{"formula": "BiO2", "sg": "C2/c", "xc": "r2SCAN meta-GGA", "static dielectric constant κ": 26.2}
{"formula": "CaGeO3 perovskite", "sg": "Pnma", "case": "-0.5% uniaxial strain along [001]", "xc": "r2SCAN+D3(BJ)", "static dielectric constant κ": 17.1, "expt.": "CaGeO3 (perovskite, Pnma): static permittivity 25 (approximate, decompressed high-pressure phase, infrared reflectivity)"}
{"formula": "BaHBr2", "sg": "P2/m", "xc": "r2SCAN+D4", "static dielectric constant κ": 7.8}
{"formula": "OsYNaH6", "sg": "F-43m", "case": "at 8 GPa", "xc": "DFT (PBEsol)", "static dielectric constant κ": 10.5}
{"formula": "BiSbIn2S6", "sg": "Pm", "xc": "DFT (PBEsol)", "static dielectric constant κ": 39.5}
{"formula": "K2CaHfS4", "sg": "P2/m", "xc": "DFT (PBEsol)", "remark": "doubtful", "static dielectric constant κ": 18.6}
{"formula": "ScFrSe2", "sg": "R-3m", "case": "on the lattice of FrLuSe2", "xc": "r2SCAN meta-GGA", "static dielectric constant κ": 17.3}
{"formula": "titanite-type CaGe2O5", "sg": "C2/c", "case": "-1% biaxial strain in the (001) plane", "xc": "DFT (PBEsol)", "static dielectric constant κ": 12.3, "expt.": "unstrained CaGe2O5 (phase not stated): static permittivity 10.9 (ceramic, at 10 GHz)"}
{"formula": "MgHfO3", "sg": "R-3", "xc": "AM05", "static dielectric constant κ": 14.3}
{"formula": "ordered Mg0.5Zn0.5Se0.5S0.5", "sg": "P1", "case": "+2.4% biaxial strain in the (001) plane, other dimensions held", "xc": "DFT (PBEsol)", "static dielectric constant κ": 10.3}
{"formula": "ordered Mg0.25Cd0.75S0.5Se0.5", "sg": "Fmm2", "xc": "r2SCAN+D4", "static dielectric constant κ": 8.5}
{"formula": "GaInZn4O7", "sg": "P63/mmc", "case": "+2% uniaxial strain along [1-100]", "xc": "DFT (PBEsol)", "remark": "doubtful", "static dielectric constant κ": 11.4}
{"formula": "Cs2SiP2", "sg": "Ibam", "xc": "DFT (PBEsol)", "static dielectric constant κ": 10.5}
{"formula": "SnMgK2Se4", "sg": "I-4", "xc": "r2SCAN meta-GGA", "static dielectric constant κ": 10.3}
{"formula": "Be3PbTeSSe2", "sg": "Cm", "xc": "r2SCAN meta-GGA", "static dielectric constant κ": 12.6}
{"formula": "Li4PoTe", "sg": "P4/mmm", "xc": "r2SCAN meta-GGA", "static dielectric constant κ": 8.5}